Calculated properties

When monoclinic Ca₂CuRh₃O₈ (space group Cm, #8) (T = 300 K) is calculated with DFT-r2SCAN, the lattice thermal conductivity along the a axis within a single 100 nm grain is 6.0 W m-1 K-1, the b-axis lattice thermal conductivity of a single 100 nm grain is 7.1 W m-1 K-1 and the intragrain lattice thermal conductivity along c for a grain size of 100 nm is 4.9 W m-1 K-1.
We ran DFT-r2SCAN on orthorhombic KLaSi(CN₂)₄ (space group P2₁2₁2, #18) and found that its conduction-band Fröhlich electron–phonon coupling constant is 7.45, its Frohlich coupling strength for holes is 6.93 and its mean LO phonon frequency ωLO is 48 meV.
We ran HSE06 + SOC on holes in tetragonal Cu₂MgGeTe₄ (space group I4̄2m, #121) and found that its maximum S²σ/τ at 300 K is 5.4 ×10¹⁰ W/(m K² s), its maximum S²σ/τ at 600 K is 15 ×10¹⁰ W/(m K² s) and its maximum S²σ/τ at 900 K is 30 ×10¹⁰ W/(m K² s).
When orthorhombic perovskite sodium magnesium hydride is calculated with DFT-r2SCAN, the first moment of the normalized sodium partial phonon density of states is 147 cm-1, the first moment of the normalized magnesium partial phonon density of states is 250 cm-1 and the first moment of the normalized hydrogen partial phonon density of states is 906 cm-1.
When Ba2GeN2 (space group Cmce) (at 300 K) is calculated with DFT-r2SCAN, the frequency ω at which the normalized cumulative κL reaches 50% is 39 cm-1 and the frequency ω at which the normalized cumulative κL reaches 90% is 202 cm-1.
We ran DFT-r2SCAN on monoclinic strontium hydroxide bromide (space group C2/m, #12) (remark: without LO-TO splitting) and found that its ω_max(Γ) is 3790 cm-1.
We ran r²SCAN + SOC on electrons in monoclinic monocalcium aluminate (space group P2₁/m, #11) and found that its thermoelectric power at 300 K and a carrier density of 1e+18 cm⁻³ is -640 μV/K, its thermoelectric power at 300 K and a carrier density of 1e+19 cm⁻³ is -443 μV/K, its thermoelectric power at 300 K and a carrier density of 1e+20 cm⁻³ is -249 μV/K and its thermoelectric power at 300 K and a carrier density of 1e+21 cm⁻³ is -81 μV/K.
We ran DFT-r2SCAN on tetragonal Na₂Mg₂AsP (space group P4mm, #99) and found that its vibrational Helmholtz free energy at 50 K is 34 meV per atom, its vibrational Helmholtz free energy at 100 K is 31 meV per atom, its vibrational Helmholtz free energy at 200 K is 14 meV per atom, its vibrational Helmholtz free energy at 298 K is -14 meV per atom, its vibrational Helmholtz free energy at 600 K is -142 meV per atom and its vibrational Helmholtz free energy at 1000 K is -370 meV per atom.